First-principles data

At the HSE06 level, a 2D form of Fe2AsCl shows a magnetic moment per atom of 1.50 Bohr magnetons per atom. According to PET-MAD-S 1.6+D3(BJ) (machine-learned potential), MgZnSi2N4 [Pc] (+1% biaxial strain in the (001) plane) has an E_strained − E_unstrained of 2.189 meV per atom and an average in-plane stress (tensile positive) of 3.425 GPa. According to PBEsol, rocksalt lead(II) selenide [No. 225] has a theoretical minimum vertical band gap of 0.171 eV. Measurements on PbSe (Fm-3m) find a smallest direct gap of 0.29 eV (rocksalt, 300 K). At the PBEsol level, wurtzite MgS [P63mc] (+1.6% biaxial strain in the (0001) plane, other dimensions held) shows a lowest ω_opt(Γ) (< 0 if imaginary) of 90.47 cm-1, a relative permittivity εr (electronic contribution, averaged over directions) of 4.112, a polarization-averaged long-wavelength refractive index of 2.028 and a linear birefringence (e-ray index minus o-ray index) of 0.029. As measured, unstrained MgS (B1, Fm-3m) has a refractive index of 2.271 (at 589 nm). As measured, unstrained MgS (rock salt, Fm-3m) has an electronic permittivity of 5.1.